DFT results

amorphous In-Zn oxide (In:Zn = 1:2), O atom (bonded to 3 In and 1 Zn at 1.97 to 2.63 Å), defect-free, quenched sample 3 by r2SCAN with semicore states (remark: such values missed their lab check; a learned potential made the glass) => quadrupole coupling C_Q of ¹⁷O -2.23 MHz
Co(CO)3(NO)(a) → Co(CO)2(NO)(a) + CO(a) on Si-terminated CoSi2(111) with 3.6 adsorbed CO per nm², slab area 1.12 × 10⁻¹⁴ cm² per cell by optB88-vdW//rev-vdW-DF2 (remark: the same calculation in rev-vdW-DF2 missed its lab check on clean surfaces' barriers; it binds differently on the clean surface; the clean surface's value is doubtful) => energy of the transition state less that on the clean surface, both relative to the gas -0.29 eV
shorted Hf0.5Zr0.5O2-based FeCAP (Pca21 phase, (001) orientation) with Cu(001) electrodes, film thickness 8 cation planes, chemically ordered alloy, face-centered cubic copper strained in-plane to match the film, atomically sharp interfaces, single-domain state, P measured from cubic fluorite by LDA on r2SCAN+rVV10 geometries (remark: the same calculation in r2SCAN+rVV10 missed its lab check; includes any change in the interface's bonding) => change in the electron barrier on polarization switching (pointing away from the electrode minus toward it) -0.32 eV
α-AlF3(01-12) with one extra AlF3 formula unit, ligand transfer F* + TiCl4 → Cl* + TiFCl3, which hands Cl to the added Al atom (originally bonded to 5 F; already with 2 Cl in place of as many F), periodic surface cell, 1.92 nm² in area by rev-vdW-DF2//r2SCAN+rVV10 (remark: not checked against measurements; a state may be metastable) => reaction energy (from the separated reactants to the separated products, in the surface's lowest form found) 0.19 eV
gallium antimonide (GaSb), N_{Sb}, charge state 0, defect concentration 1×10²⁰ cm⁻³, T = 300 K, within the RTA by PBEsol (partly with r2SCAN force constants) + T-matrix and Boltzmann transport (remark: the same calculation in r2SCAN missed its lab check; the host's gap nearly or wholly closes in this functional; sensitive to a small gap between the defect's levels) => phonon frequency (below which 50% of the heat is carried) 0.96 THz, phonon mean free path (below which 50% of the heat is carried) 470 nm
monoclinic ZrO2, Ta_{Zr}, charge 0, spin 1/2, about C1 symmetry, nucleus: Ta with 7 O at 2.01 to 2.23 Å, part of the defect and with the most spin by PBEsol on HSE06 geometries (remark: transition-metal guests' couplings missed their lab check; the orbital term is left out, and may be large; the isotropic part lacks core polarization) => axial ¹⁸¹Ta hyperfine coupling b (A∥ = a + 2b) 56.3 MHz
SiH2I on Si-terminated tetragonal WSi2(112) in the presence of preadsorbed tungsten (18.5 × 10¹⁴ atoms/cm²), slab area 1.24 × 10⁻¹⁴ cm² per cell by rev-vdW-DF2 (remark: an adsorbed state may be short-lived; the layer is metastable) => net Bader charge on the adsorbate -0.64 e, work function change on adsorption -0.11 eV, highest harmonic wavenumber of the adsorbate 1421 cm-1
quartz-type GeO2, Ni_{i}, lowest-energy structure on the migration pathway by hybrid DFT (HSE06) (remark: a rival form or path lies close; the supercell may bias an open shell's anisotropy; not checked against measurements) => lowest principal value of the elastic dipole (positive if it expands the crystal) (charge +2, Fermi level at the valence band top) -2.2 eV, middle principal value of the elastic dipole (positive if it expands the crystal) (charge +2, Fermi level at the valence band top) 0.1 eV, highest principal value of the elastic dipole (positive if it expands the crystal) (charge +2, Fermi level at the valence band top) 2.4 eV
indium arsenide (InAs), Sb_{In}, q = +2 by HSE06 (partly with r2SCAN force constants) + T-matrix (remark: not checked against measurements; the defect's scattering is probably a little low; a charged defect's resonance can depend on the cell's size) => lowest resonant phonon-scattering frequency (sharp or broad, from the scattering phase shifts) 2.4 THz
the reaction Al(CH3)3* → Al(CH3)2* + CH3* on Al/Rh-terminated RhAl(110) precovered with 15.8 Rh per nm², 1.01 nm² cell by optB88-vdW//rev-vdW-DF2 (remark: the same calculation in rev-vdW-DF2 missed its lab check on clean surfaces' barriers; only an estimate, as no saddle converged; further bonds break past the saddle) => energy of the transition state relative to the gas-phase reactant -2.42 eV
CN* → C* + N* on Rh(100) by r2SCAN+rVV10//rev-vdW-DF2 (remark: the same calculation in rev-vdW-DF2 missed its lab check) => activation barrier from the adsorbed reactant 1.72 eV
Si, Tc_{Si}, spin magnetic moments of 1 and 0 μB in charge states 0 and -1, respectively by hybrid DFT (HSE06) (remark: such values missed their lab check) => emission width at 0 K (electron capture at charge 0) 0.12 eV, emission width at 0 K (hole capture at charge -1) 0.12 eV